crystal	space group	case	theory	remark	result
CdI2-type GeI2	P-3m1	(10-11) surface, ending in I over Ge	r2SCAN+rVV10	-	outward relaxation of surface I atoms relative to the slab center -0.01 Å
B2GaMg2Rh5	No. 127	neutral gallium vacancy defect (VGa), Ga-rich limit	r²SCAN	-	defect formation enthalpy ΔH_f 2.93 eV
FeSi64	P-43m	(100) surface, ending in Si (out of 8 Si) over 8 Si, 8 Si, 8 Si, 8 Si, 8 Si and 8 Si, from the bulk band edges	r²SCAN	-	electron affinity χ 4.55 eV
ordered Hg0.25Cd0.75Se	No. 31	cadmium vacancy defect (VCd), Wyckoff position 4b at (0.25, 0.67, 0.0), most favourable chemical potential limit for the defect	r2SCAN+rVV10 with HSE06 band edges	-	defect formation energy with E_F halfway between the VBM and CBM 1.65 eV
Ba3Cr2O9W	No. 194	(10-12) surface, terminated by a half-occupied layer of Ba over BaO2, from the bulk band edges	HSE06	-	ionization potential (IP) 4.21 eV
KLaNaNbO5	No. 129	-	r2SCAN with HSE06 band edges	only lower bounds	n-type doping limit below the CBM 0.05 eV
Ag3AsS4	No. 121	(001) surface, terminated by a half-occupied layer of Ag over 2 S, from the bulk band edges	HSE06	-	electron affinity χ 4.33 eV
Ni3Sn-type LaAl3	P63/mmc	(10-11) surface, ending in 2 Al over La	r²SCAN	-	azimuthally averaged tensile surface stress 0.3 N/m
trigonal Te	P3121	interstitial Te	r2SCAN+rVV10 with HSE06 band edges	-	no-phonon line energy for hole trapping by the defect in charge state +1 0.39 eV; lattice relaxation energy for hole capture by the +1 charge state 0.25 eV
Ba3Te2O9	P63/mmc	F on O's site, site 12k at 0.16 0.33 0.09, in the growth that favours it most	r2SCAN with HSE06 band edges	-	formation energy (charge +1, Fermi level at VBM) -1.39 eV; formation energy (charge 0, Fermi level at VBM) 1.79 eV; formation energy (charge -1, Fermi level at VBM) 4.24 eV
SeTe2Zn3	No. 9	tellurium-on-zinc antisite defect (TeZn), 4a site (0.03, 0.42, 0.02), most favorable growth conditions for the defect	r2SCAN+rVV10 with HSE06 band edges	-	defect formation energy with E_F halfway between the VBM and CBM 2.23 eV
Fe3O13P3Sr	No. 11	(10-1) surface, terminated by SrO over P, from the bulk band edges	r2SCAN+U	-	electron affinity χ 3.91 eV
BaSnO2	P21/c	(100) surface, ending in Sn over O	r²SCAN	-	surface energy per unit area 0.96 J m⁻²
F8Sc2Sr	No. 12	interstitial fluorine (F_i)	r2SCAN with HSE06 band edges	-	N_unpaired (q = +1) 0.00; N_unpaired (q = 0) 1; N_unpaired (q = -1) 0.00
CsGdS2	No. 166	(10-11) surface, terminated by a half-occupied layer of Cs over S	r2SCAN+rVV10	-	outward relaxation of surface Cs atoms relative to the slab center 0.37 Å
H4Rb2Zn	No. 62	(010) surface, terminated by H over Rb2ZnH2, from the bulk band edges	r²SCAN	-	electron affinity χ 0.61 eV